{"compound": "amorphous form of Ga2O3", "system": "12 O atoms (those within 4 Å of the defect) at an O vacancy (charge +2; the missing O was bonded to 3 Ga; nearest metals Ga at 2.4 Å, Ga at 2.5 Å, Ga at 2.7 Å, Ga at 3.1 Å and Ga at 3.7 Å)", "method": "r²SCAN", "remark": "not checked against measurements; a learned potential made the glass; includes a lasting rearrangement of the glass; without the cell's charged background, about 0.2 eV higher per unit of positive charge", "mean initial-state chemical shift in O 1s binding energy with respect to the same sites in the defect-free host [eV]": 0.11}
{"compound": "MgO", "space_group": "Fm-3m", "system": "Sc on Mg's site next to Sc on Mg's site, in its lowest form at each charge", "method": "DD-r²SCAN", "remark": "the supercell may bias an open shell's anisotropy; not checked against measurements", "min. slope of formation energy vs. (001) biaxial tensile strain across orientational variants of the defect, charge 0 [meV/%]": -181, "maximum dE_f/dε over defect orientations for biaxial tensile strain in the (001) plane, charge state 0 [meV/%]": -170, "strain derivative of the defect formation energy for uniaxial stress along [110] (tensile strain positive), charge state 0, minimum over defect orientations [meV/%]": -127, "strain derivative of the defect formation energy for uniaxial stress along [110] (tensile strain positive), charge state 0, maximum over defect orientations [meV/%]": -33}
{"compound": "pristine Al(111)", "system": "ordered monolayer of the thiol C4H10S (R-SH → RS* + ½ H2, R = butyl), 3.63 molecules per nm², 1 per cell", "method": "rev-vdW-DF2", "remark": "this kind of calculation missed its lab check; such tilts were far too large", "polar angle of the tail axis measured from the substrate normal [degrees]": 53}
{"compound": "elementary step HCOOH* → HCO* + OH* over Ir(211) at a (Cp) precoverage of 1.6 per nm²", "system": "1.82 nm² cell", "method": "r²SCAN+rVV10//rev-vdW-DF2", "remark": "the same calculation in rev-vdW-DF2 missed its lab check on clean surfaces' barriers; any barrier to entering the layer is left out", "transition-state energy relative to the gas-phase reactant [eV]": -0.89}